## LuAlO3 perovskite
HSE06 results
largest eigenvalue of the κ_l tensor at 300 K (HSE06 + BTE): 11.06 W/m-K

## Ca4GeSe5 (No. 79)
r2SCAN+rVV10 results
density: 4.10 g/cm^3
decomposition energy (negative if stable): 36 meV atom⁻¹
cohesive energy per atom: 4.52 eV/atom

## Tl2Zn3Se4 (No. 13)
r2SCAN results
enthalpy of formation: -0.67 eV/atom

## Rb4K2O (No. 139)
r2SCAN results
magnetic moment: 0.00 μB per atom

## Ca2BN2 (No. 166)
r2SCAN results
density: 1.89 g/cm^3
cohesive energy per atom: 5.13 eV/atom
DOS(E_F): 0.157 per eV per atom

## Cu2MgO3 (Pmmn)
r2SCAN+U+rVV10 results
density: 5.66 g/cm^3
decomposition energy (negative if stable): 17 meV atom⁻¹

## NaCa2C6S2 (No. 11)
r2SCAN results
density: 2.36 g/cm^3
decomposition energy (negative if stable): 22 meV atom⁻¹
cohesive energy per atom: 6.04 eV/atom
DOS(E_F): 0.15 per eV per atom

## VRuP (F-43m), temperature: 300
Boltzmann equation in PET-MAD, on a structure that the potential relaxed and DFT didn't results
wave-like tunneling fraction of κ_L at 300 K from the Boltzmann transport equation with a machine learning potential: 0.00 %
MLIP-BTE ratio of four-phonon to total scattering for heat-conducting modes at T = 300 K: 5.0 %
Λ at κ_cum/κ_L = 0.5 (MLP-based phonon BTE, 300 K): 56.4 nm
lattice contribution to the a-axis thermal conductivity at 300 K (MLFF + BTE): 48.94 W/m-K
lattice thermal conductivity κ_b at 300 K from BTE calculations with an ML potential: 48.94 W/m-K
κ_L,c(300 K) from MLIP + phonon BTE: 48.94 W/m-K

## 12H-Al5SiO2N5 (No. 186)
r2SCAN results
enthalpy of formation: -1.88 eV/atom

## Mg5ZnSn6Sb12 (No. 82), wavelength: 850, thickness: 1000, diameter: 20, bias: 1, gap: HSE06, bands: hse06
HSE06, with r2SCAN's spin-orbit correction results
calculated photodiode E_g: 0.65 eV

## Ba3GaN3 (No. 176)
r2SCAN, at 300 K with vibrations results
mean atomic volume at T = 300 K (r²SCAN, lattice vibrations included): 23.19 Å3/atom

## HfTaAl6(111) slab (No. 123)
r2SCAN results
work function: 4.20 eV

## Tl2Zn3Te4 (No. 72)
HSE06 results
calculated minimum direct energy gap: 0.99 eV

## Ca2Zr3O8 (C2/m)
r2SCAN results
B_0: 122 GPa

## Y4Cu2Cd3 (No. 10)
anisotropic Eliashberg theory in r2SCAN results
anisotropic Eliashberg Tc with the r2SCAN functional (incl. SOC correction, if any): 1.0 K

## W2Si3As3S4 (No. 174)
r2SCAN+D4, harmonic results
r2SCAN frequency of the lowest optical mode at Γ (negative values denote imaginary frequencies): 2 cm-1
maximum Γ-point phonon frequency ω_max (r²SCAN, no non-analytic term correction): 518 cm-1
lowest cell-doubling phonon frequency (r2SCAN, negative if imaginary): 1 cm-1
max. imag. phonon freq. (r2SCAN, listed as negative, 0 if none): 0 cm-1
highest lattice vibrational frequency from the r2SCAN meta-GGA: 518 cm-1
average phonon frequency (r2SCAN): 270 cm-1

## ordered Ga1.25Al1.75O4 (No. 160), temperature: 300
HSE06 results
fraction of the scattering of heat-carrying phonons arising from four-phonon (4ph) processes in an HSE06 Boltzmann transport calculation at 300 K: 7.5 %
Λ_50 at 300 K (phonon BTE, HSE06): 21.7 nm

## Mn2TiAl (Fm-3m)
revTPSS results
maximum local magnetic moment: 1.79 μ_B
saturation magnetisation μ_0M_s: 0.68 T
abs(P(E_F)): 89 %
FM stabilisation energy against the most favourable competing order: 118 meV per magnetic atom

## ScHO (No. 216)
r2SCAN results
B_0: 160 GPa

## MgScS2 (No. 166), spin-orbit: if heavy
r2SCAN results
logarithmic average phonon frequency ω_log: 20.0 meV
clean-limit London penetration depth (r2SCAN, with any spin-orbit correction): 58 nm
r2SCAN superconducting coherence length in the clean limit, including any spin-orbit correction: 2700 nm
λ⟨ω²⟩ (r2SCAN, with any SOC correction): 198 meV²

## Ag7CuI8 (No. 216)
r2SCAN+rVV10 results
density: 5.69 g/cm^3
decomposition energy (negative if stable): 28 meV atom⁻¹
cohesive energy per atom: 2.60 eV/atom

## TlGeTe2(310) slab (No. 140)
r2SCAN+rVV10 results
surface energy σ: 0.38 J/m2

## CsSc2TaO6 (R-3)
r2SCAN results
average volume per atom: 18.3 Å3/atom

## NiTi2O5 (C2/c)
HSE06 results
calculated minimum direct energy gap: 3.75 eV

## MgFeP2O7 (No. 2)
r2SCAN+U, with HSE06's ε∞ results
static relative permittivity: 7.1

## Al3Ge (No. 51), NM calculation
r2SCAN results
density: 3.60 g/cm^3
cohesive energy per atom: 3.62 eV/atom
DOS(E_F): 0.326 per eV per atom

## KTP-type TlTiO(AsO4)
r2SCAN+U results
enthalpy of formation: -2.12 eV/atom

## ScHfTiN3 (No. 156), spin-orbit: if heavy
the Boltzmann equation for a metal (r2SCAN, scaled by Ziman's formula, with PBEsol's spin-orbit correction) results
electron-phonon resistivity at 77 K in the Ziman approximation: 2.64 μΩ·cm

## Nb6IrAl(110) slab (No. 200)
r2SCAN results
surface energy σ: 2.73 J/m2

## Cs2CdSnTe4 (No. 15)
r2SCAN+rVV10 results
density: 4.88 g/cm^3
decomposition energy (negative if stable): 22 meV atom⁻¹
cohesive energy per atom: 2.85 eV/atom

## Cs2GeSi (I-4c2), (211) surface
r2SCAN results
remark: may be polar
surface energy σ: 0.26 J/m2

## Ir4Si (No. 65)
r2SCAN results
B_0: 301 GPa